Simulation summary

SnAs₃ (Pmm2, orthorhombic) by vdW-DF3-opt2 → enthalpy of formation 0.00 eV atom⁻¹
PtAl (C2/m, monoclinic) by r²SCAN → minimum Pt–neighbor distance d_min 2.565 Å
Sr2Cu2In (Immm) by GGA-PBEsol → frequency of the lowest Γ-point optical mode (negative values denote imaginary frequencies) 90.43 cm-1, electron-phonon interaction constant lambda 0.348, conduction-electron mean free path at 300 K 6.588 nm
In₂GaP₂As (I4̄m2, tetragonal) by PET-MAD-S 1.6+D3(BJ) (machine-learned potential) → average κ_L at 300 K 22.30 W/mK, phonon thermal conductivity perpendicular to the c-axis at 300 K 25.41 W/mK, direction-averaged lattice contribution to the thermal conductivity at 300 K with every element isotopically pure 22.50 W/mK
TiCo₃B (Pm3̄m, cubic) by MACE-MPA-0 (machine-learned potential) → K_0 195 GPa
Sr₄BaTe₅ (I4/mmm, tetragonal) by AM05 (remark: doubtful: it includes the strain energy of another functional's geometry) → enthalpy of formation -1.70 eV atom⁻¹
CuAgCdSnS₄ (I4̄, tetragonal) by r²SCAN → density ρ 4.836 g cm⁻³, mean nearest-neighbour (NN) spacing 2.377 Å, a 5.720 Å, c 11.14 Å, mean Cu–neighbor distance (4 nearest neighbors) 2.295 Å, mean Ag–neighbor distance (4 nearest neighbors) 2.547 Å
SnP₂ (Pa3̄, cubic) by LAK (remark: doubtful: it includes the strain energy of another functional's geometry) → enthalpy of formation 0.03 eV atom⁻¹
CaVZnF6 (P312) by r²SCAN+D3(BJ) → atomic volume 13.1 Å³/atom
V₃Al (P4/mmm, tetragonal) by r²SCAN → a 3.067 Å, c 5.847 Å, density ρ 5.428 g cm⁻³, mean nearest-neighbour (NN) spacing 2.579 Å, mean V–neighbor distance (8 nearest neighbors) 2.587 Å
BaScAgS2Se (Cmcm), at 3 GPa by r²SCAN → maximum distance from Se to its first-shell neighbors 2.744 Å, dilatation ΔV/V -4.854 %
Mg₄ClF₇ (Pm, monoclinic) by GGA-PBEsol → enthalpy of formation -3.22 eV atom⁻¹
BeHg₃S₄ (P4̄3m, cubic) by rSCAN → hole conductivity effective mass (directional harmonic mean) 0.881 m0
GaAlPSb (Pmc21), on the lattice of GaAlAsSb by PET-OMAD-S (machine-learned potential) → frequency of the lowest Γ-point optical mode (negative values denote imaginary frequencies) 56.44 cm-1
Ca4TaNbP6 (C2) by HSE → calculated E_g 0.00 eV
CaCd₃ZnTe₅ (R3m, rhombohedral) by r²SCAN → atomic volume 35.5 Å³/atom